Calculated properties

Task: estimate the DFT (r2SCAN) result for triclinic Ir2Rh7Ni2 in P-1.
Answer: states at Fermi level with spin-orbit coupling 1.23 per eV per atom and cohesive energy with spin-orbit coupling 5.33 eV/atom

Q: What does DFT (r2SCAN) give for tetragonal Ga5PtRu4 in P4/mmm?
A: The states at Fermi level with spin-orbit coupling is 0.64 per eV per atom.